First-principles data

diamond cubic silicon, C–Cr defect pair (C_{Si}–Crᵢ), charge 0, spin 2, about Cs symmetry, nucleus: Si with 4 Si at 2.35 to 2.38 Å, 5.02 Å from the atom with the most spin, mean of 2 alike | PBEsol on HSE06 geometries | atomic spin population (Voronoi partitioning) 0.019 electrons